compound & space group & case & theory & remark & result \\
\hline
clean Al(100) surface & - & recoil ejection of Al from the surface, kick along the outward normal to the Al atom, which has 8 Al-Al bonds to the surface and is outermost, 1.27 nm² cell at 0 K & RPBE on r2SCAN geometries & the same calculation in r2SCAN missed its lab check on differences between elements' cohesive energies & frozen-atom removal energy (to take neutral Al far away with every atom frozen) 3.66 eV \\
amorphous multicomponent oxide with In, Ga and Zn cations in a mole ratio of 1:4:1 & - & O atom (bonded to 2 Ga and 1 Zn; 3.05 Å from the defect) at interstitial H (charge -1; as a hydroxyl; nearest metals Ga at 2.4 Å, Ga at 2.5 Å, Ga at 2.9 Å, In at 3.1 Å and Ga at 3.3 Å) & r2SCAN meta-GGA & such values missed their lab check; a learned potential made the glass; metals trap two of the electrons, and in HSE06 such forms are almost never as stable as charge +1 & quadrupole coupling C_Q of ¹⁷O 5.97 MHz; field-gradient asymmetry η 0.36 \\
pyridine adsorbed on fluorinated rutile TiO2(110), with 5.2 terminal F and 5.2 bridging F per nm² & - & molecular adsorption, coverage 0.87 nm⁻² & r2SCAN+rVV10 & the surface is metastable, as it has a lower form & net Bader charge on the adsorbate 0.25 e; vacuum level shift on adsorption -1.66 eV \\
bare TiN(100) & - & Mo(C6H6)2 adsorbed on a full inhibitor layer of butanethiol (bound by BuSH → C4H9S* + ½ H2; 5.6 per nm²), 1.78 nm² cell & r2SCAN+rVV10 & its electronic state is in doubt; the reference layer relaxed to a lower form & shortest distance from the molecule's C to an inhibitor's H 2.92 Å; height of the precursor's Mo above the undisturbed layer's top heavy atom 4.8 Å; net Bader charge of the adsorbed molecule 0.13 e \\
Re3N & P-6m2 & - & DFT (PBEsol) & not checked against measurements & electron-phonon coupling constant λ 0.454; transport electron-phonon coupling constant λ_tr (along a) 0.490; transport electron-phonon coupling constant λ_tr (along c) 0.483; logarithmic average phonon energy ω_log 24.8 meV \\
gas-phase dissociative electron attachment e⁻ + Fe(iPr-amd) → Fe + iPr-amd⁻ & - & iPr-amd: N,N'-diisopropylacetamidinato & ωB97M-V//ωB97X-D3(BJ) & not checked against measurements; a ground state's spin is unsure & thermochemical threshold energy at 0 K 0.74 eV \\
amorphous SiO2 with 1.4 free OH per nm² & - & etch step (*O)3Si(OH) + HCl(g) → (*O)2SiCl(OH) + *OH (HCl breaking the Si-O back bond), at the Si that starts bonded to O at 1.62, O at 1.64, O at 1.64 and O at 1.66 Å, whose 1.66 Å bond breaks, 1.45 nm² cell & r2SCAN+rVV10 & not checked against measurements; one patch of a glass that a learned potential made; one site of one small amorphous model; other bonds change too; the surface is metastable, as it has a lower form & reaction energy (from the separated reactants to the product) -1.52 eV \\
a-HfO$_{2}$ (6.7 OH/nm²) & - & reaction O-H* + Ru(EtCp)(dmpd) → O-Ru(EtCp)* + Hdmpd (Ru(EtCp)(dmpd) = (2,4-dimethylpentadienyl)(ethylcyclopentadienyl)ruthenium), slab cell with a surface area of 1.19 nm² & HSE06-D3(BJ)//r2SCAN+rVV10 & not checked against measurements; one patch of a glass that a learned potential made & reaction energy (from the separated reactants to the adsorbed products) -0.68 eV; reaction energy (from the separated reactants to the separated products) 0.31 eV; desorption energy of the gaseous product 0.99 eV \\